CaZrPd2 (P4/mmm)
functional: DFT-PBEsol
enthalpy of formation: -0.67 eV/atom

HfTi₂S₃ (P-62c, No. 190)
functional: DFT-r2SCAN
volume per atom: 15.7 Å³ per atom

NaMgPO₄ (sodium magnesium phosphate) (I-4, No. 82), under an applied pressure of 20 GPa
functional: PET-OMat-S (machine-learned potential)
lowest optical phonon frequency at Γ (imaginary shown as negative): 144.8 cm⁻¹

K₂NaAg₃Sb₂ (R-3m, No. 166)
functional: DFT-PBEsol
enthalpy of formation: -0.25 eV/atom